Simulation summary

[r2SCAN-D4//ωB97X-D3(BJ)] gaseous Pt(CO)3(PH3), name: tricarbonyl(phosphine)platinum (remark: not checked against measurements): ionisation energy (vertical) = 8.49 eV, adiabatic ionisation potential (AIP) = 7.83 eV, EA_ad (anion is a loosely bound fragment complex) = 1.08 eV, VDE of the anion (dissociated into weakly bound fragments) = 1.70 eV
[TASK on r2SCAN geometries] 3C-SiC (F-43m) containing 1.8×10²¹ cm⁻³ of substitutional Sb_C (3.7% of the C sublattice), periodically repeated neutral dopants, lattice constants fixed at the undoped r2SCAN values, no SOC (remark: not checked against measurements; the valence band edge is ill-defined): calculated mean height above the valence band edge of the impurity band in the forbidden gap = 0.40 eV, calculated lower edge of the in-gap impurity band relative to the VBM = -0.02 eV, calculated upper edge of the in-gap impurity band relative to the VBM = 0.78 eV, occupied fraction of the impurity-derived gap states = 100 %, percentage antimony character of the dopant-induced band in the gap = 33 %, percentage of the dopant-induced band in the gap residing on the atoms next to antimony = 13 %